Computed values

When one CO2 molecule in glassy GeS$_2$ is calculated with rev-vdW-DF2 on r2SCAN+rVV10 geometries (remark: not checked against measurements; a learned potential made the glass; in some cells the barrier is only a lower bound for its path), the barrier to permeation (highest point of the easiest path through the glass, relative to the free gas, median over 5 cells) is 0.38 eV.
When the recoil ejection of Cl from the surface of initially bare Al(100), then modified (added Cl: 0.8 per nm²) (kick along the outward normal to the Cl atom, which has 2 Cl-Al bonds to the surface and is outermost, 1.27 nm² cell at 0 K, one trajectory after a recoil of 3.972 eV) is calculated with r2SCAN molecular dynamics (remark: the fragment may still share charge with the slab where its flight was stopped), the kinetic energy of the Cl along the normal (at 12.98 fs) is 3.37 eV, the kinetic energy of the Cl along the normal (at 23.96 fs) is 2.69 eV, the kinetic energy of the Cl along the normal (at 39.03 fs) is 1.96 eV, the kinetic energy of the Cl along the normal (at 53.56 fs) is 1.50 eV, the kinetic energy of the Cl along the normal (at 73.72 fs) is 1.11 eV and the kinetic energy of the Cl along the normal (at 96.52 fs) is 0.91 eV.
When an added O atom (bonded to 5 Ti at 2.12 to 2.29 Å; in the electrode's outer plane) at O on N's site (in the electrode's outer plane) in a stack of amorphous SiO2 between TiN(001) electrodes with 1.7 more O per nm² is calculated with LAK ΔSCF on r2SCAN geometries (remark: atoms' shifts narrowly missed their lab check; one small model of the interface; the shift's zero is unsure by a few tenths of an eV), the core-level O 1s binding-energy shift (relative to the mean line 3 to 5.5 Å from the metal in the amorphous SiO2 without the defect) is -2.12 eV.
We ran r2SCAN ΔSCF on r2SCAN+rVV10 geometries on an O atom (bonded to C; one of 7 alike) of intact adsorbed Co2(CO)8 on Si-terminated bare CoSi$_2$(111) surface (outermost trilayer Si-Co-Si) (areal coverage of 0.91 per square nanometer) (remark: its lab check passed, but had no case like this; at best metastable, as a reacted form is lower; a charge-transfer final state, so the main line may lie higher) and found that its core-level O 1s binding energy (from the Fermi level, calibrated to one measured line) is 533.16 eV.
We ran LDA on PBEsol geometries on random substitution of copper by nitrogen in monoclinic AlCu (#12) (Cu-site fraction 12%, overall site fraction 6.0/100) (remark: the lattice partly rebuilt itself on relaxing) and found that its density of states at the Fermi level is 0.25 states/(eV atom).
When a C atom (in C6H18N3Sn; bonded to 3 H and N; C-N 1.47 Å; one of 5 alike) of the adsorbed product of the step Sn(NMe2)4 → Sn(NMe2)3* + NMe2* on pristine monoclinic HfO$_2$($\bar{1}$11) (areal coverage of 0.76 per square nanometer) is calculated with HSE06 ΔSCF on r2SCAN+rVV10 geometries (remark: not checked against measurements; the product may have lower forms), the core-level C 1s binding-energy shift (relative to C bonded to 3 H and N in gaseous Sn(NMe2)4) is 0.24 eV.
We ran r2SCAN+rVV10 on a Cl atom (bonded to Mo, and to In of the surface) of intact adsorbed MoO2Cl2 on clean bixbyite In$_2$O$_3$(111) surface (areal coverage of 0.56 per square nanometer) (remark: at best metastable, as a reacted form is lower) and found that its bond length Cl-Mo is 2.54 Å, its bond length Cl-In (to the surface) is 2.59 Å and its height above the adsorbate-free surface's top heavy atom is 1.2 Å.
When the reaction Ga* + 3 F* + 2 NMe3(g) → Ga vacancy + GaF3(NMe3)2(g) at a top Ga atom (originally bonded to 5 F) on fivefold-coordinated site on GaF$_3$(01$\bar{1}$2) (2.01 nm² supercell) is calculated with r2SCAN+rVV10 (remark: not checked against measurements), the overall reaction energy per atom removed is 1.56 eV.
We ran RPBE//rev-vdW-DF2 on the splitting of surface-bound Ti(CH$_3$)Cl$_3$ into surface-bound Ti(CH$_2$)Cl$_3$ and one hydrogen adatom on the Si termination of C54-TiSi$_2$(111) precovered with N(CH$_3$)$_2$ at an areal density of 3.7 nm⁻² (supercell area of 1.36 nm²) (remark: the barrier may be far too high, as the path may not begin at the reactant's lowest pose) and found that its activation barrier from the adsorbed reactant is 2.74 eV and its energy of the transition state relative to the gas-phase reactant is 2.80 eV.
When C on Si's site near the interface of nitrided SiO2 on the polar faces of 4H-SiC (0.9 Å into the amorphous SiO2 from interface 2, the C face, (000-1), of 4H-SiC against nitrided SiO2, at a site bonded to 1 C + 3 O) is calculated with TASK (remark: one site in one model; includes a wider rearrangement of the stack; not converged with the cell's size; its depth differs with its charge; the same calculation in HSE06 missed its lab check), the effective correlation energy U (charge +1) is -0.61 eV.
We ran hybrid DFT (HSE06) on the P$_{In}$–P$_{In}$ pair in zinc blende indium phosphide (#216) (charge state +1, total spin 1/2, approximate point group C1) (remark: this charge is never the stable one) and found that its net spin on all the In atoms is 0.17 electrons and its net spin on all the P atoms is 0.83 electrons.
When a Ga atom (bonded to 4 O; 3.01 Å from the defect) at interstitial H (charge -1; as a hydroxyl; nearest metals Ga at 2.4 Å, Ga at 2.5 Å, Ga at 2.9 Å, Ga at 3.0 Å and Ga at 3.2 Å) in amorphous oxide of Ga and Zn in the atomic ratio 5:1 is calculated with LAK on r2SCAN geometries (remark: such values missed their lab check; a learned potential made the glass; metals trap two of the electrons; includes a lasting rearrangement of the glass; the sign means little, as η is near 1), the quadrupole coupling C_Q of ⁷¹Ga is -3.5 MHz.
We ran DFT (r2SCAN) on an O atom (bonded to 2 Ga and 1 Zn; 3.96 Å from the defect) at interstitial H (charge -1; as a hydroxyl; nearest metals Ga at 2.4 Å, Ga at 2.6 Å, Ga at 2.8 Å, Ga at 2.9 Å and Ga at 3.1 Å) in amorphous oxide of Ga and Zn in the atomic ratio 2:1 (remark: not checked against measurements; a learned potential made the glass; metals trap two of the electrons; without the cell's charged background, about 0.2 eV higher per unit of positive charge; with the core hole its sign may differ) and found that its initial-state O 1s binding-energy shift (relative to its element's mean in the defect-free film) is 0.29 eV and its initial-state O 1s binding-energy shift (relative to the same atom without the defect) is 0.20 eV.
When the etch step (*Ge)(*GeH)2GeH + N2O(g) → (*Ge)(*GeH)GeH-O-*GeH + N2(g) (N2O inserting O into the Ge-Ge chain bond) on H-Ge(110) surface with each top Ge atom singly terminated (cell area 1.36 nm²) is calculated with r2SCAN+rVV10, the zero-point correction to the adsorption energy before reaction is 0.01 eV and the zero-point correction to the reaction energy (from the separated reactants to the separated products) is -0.05 eV.
When Ru(C2H4)Cl3 adsorbed on Al/Ru-terminated RuAl(110) is calculated with rev-vdW-DF2 (remark: this method missed its lab check), the formation energy (against Ru(s), CH4(g), HCl(g) and H2(g)) is -1.43 eV.
We ran RPBE//r2SCAN+rVV10 on the reaction MoO2Cl2 → MoO2Cl* + Cl* (dissociative adsorption) on bare cubic TaN(100), distorted (1.54 nm² supercell) (remark: not checked against measurements; its electronic state is in doubt; the ideal slab's distortion is peculiar to this cell) and found that its reaction energy (from the separated reactants to the product, at the best site found) is -3.48 eV.